{"formula": "Ge3Si3N8", "sg": "P-6", "case": "neutral Si vacancy, 28-atom cell", "xc": "DFT-r2SCAN", "remark": "doubtful", "maximum atom-resolved spin moment [μB]": 0.736}
{"formula": "silicon dioxide (SiO2)", "sg": "#140", "case": "B incorporated on the Si sublattice, sublattice concentration 1/8", "xc": "r²SCAN+D3(BJ)", "length of lattice vector a [angstrom]": 5.602, "c-axis length [angstrom]": 4.624, "average distance from the impurity site to the 4 nearest atoms [angstrom]": 1.499, "relative variation of the volume per atom [%]": -1.549}
{"formula": "Heusler-type trimanganese silicide", "case": "neutral missing Mn atom (next to 4 Mn and 4 Si), supercell size: 32 atoms", "xc": "DFT-r2SCAN", "remark": "doubtful: the cells may be in different spin or electronic states, so their differences needn't come from the stated change", "N(E) within ~0.4 eV of E_F [states/eV per atom]": 0.822, "spin polarization near the Fermi level [%]": -13.56, "cell spin magnetic moment [μB]": 33.09, "maximum atom-resolved spin moment [μB]": 2.881}
{"formula": "TiVGe2Si2", "sg": "#22", "case": "(110) surface, 6.3 Å thick layer", "xc": "DFT-r2SCAN", "WF [eV]": 4.7}
{"formula": "Cu3TaSe3S", "sg": "R3m", "xc": "PET-OMat-S (machine-learned potential)", "E_f [eV/atom]": -0.5}
{"formula": "SnPtSSe3", "sg": "#156", "case": "As incorporated on the Se sublattice (site 1 of 3), sublattice concentration 1/12", "xc": "DFT (LDA)", "N(E) within ~0.4 eV of E_F [states/eV per atom]": 0.256}
{"formula": "wurtzite ZnS", "sg": "P63mc", "case": "(10-10) surface, 10.0 Å film", "xc": "DFT-PBE", "surface formation energy [J/m^2]": 0.4}
{"formula": "potassium fluoride (KF)", "case": "thin (001)-oriented layer, film thickness ~14 Å", "xc": "DFT-PBE", "length of lattice vector a [angstrom]": 3.828, "average nearest-neighbor distance ⟨d_NN⟩ [angstrom]": 2.688, "distance between the outermost atomic planes [angstrom]": 10.83}
{"formula": "PdNiAgIn2 intermetallic", "sg": "#156", "xc": "DFT-PBEsol", "V/N [Å³/atom]": 18}
{"formula": "rock-salt AlAs", "sg": "Fm-3m", "xc": "PW91", "N(E) within ~0.4 eV of E_F [states/eV per atom]": 0.384}
{"formula": "tantalum niobium titanium silicide (TaNbTiSi6)", "sg": "#3", "case": "Ge incorporated on the Si sublattice (next to 1 Nb, 5 Si, 1 Ta and 3 Ti), sublattice concentration 1/24", "xc": "DFT-PBE", "N(E) within ~0.4 eV of E_F [states/eV per atom]": 0.288}
{"formula": "hafnium niobium chromium nitride (HfNbCrN3)", "sg": "#156", "xc": "DFT-PBEsol", "remark": "doubtful", "N(E) within ~0.4 eV of E_F [states/eV per atom]": 0.309}
{"formula": "sodium silver selenide (Na3Ag5Se4)", "sg": "#215", "xc": "DFT-PBE", "calculated electronic band gap [eV]": 0.0}
{"formula": "ordered Hf0.5Zr0.5N", "sg": "#187", "case": "biaxially strained by -1.2% in the (0001) plane", "xc": "DFT-r2SCAN", "N(E) within ~0.4 eV of E_F [states/eV per atom]": 0.245}
{"formula": "Ga3Al3As5P", "sg": "Cm", "xc": "GFN1-xTB (tight binding)", "arithmetic mean of the Voigt and Reuss shear moduli [GPa]": 30.40, "Young's modulus (Voigt–Reuss–Hill average) [GPa]": 78.57, "maximum zone-centre phonon frequency ω_max of the modelled cell [cm⁻¹]": 380.2, "formation energy referenced to the P1 phases of GaAlAs2 and GaAlP2 [meV per atom]": -12.23, "ν_VRH": 0.292, "Vickers hardness predicted by an empirical model [GPa]": 4.590}
{"formula": "HfTiGe2Si2", "sg": "#5", "case": "(100) surface, 6.6 Å thick layer", "xc": "DFT-PBE", "WF [eV]": 4.1}